single Ru adatom on Cu(111) with Zr in a quarter of its top layer by transition-state theory on RPBE with r2SCAN+rVV10's prefactor (remark: not checked against measurements; the adatom is metastable, as it's lower once it enters or rearranges the surface; the added element's arrangement is assumed; the prefactor is assumed, and may be tenfold off) -> rate per path of exchange with a surface atom (25 °C) 30000 s⁻¹, rate per path of exchange with a surface atom (100 °C) 1.1e+06 s⁻¹, rate per path of exchange with a surface atom (250 °C) 7e+07 s⁻¹, rate per path of exchange with a surface atom (400 °C) 6.9e+08 s⁻¹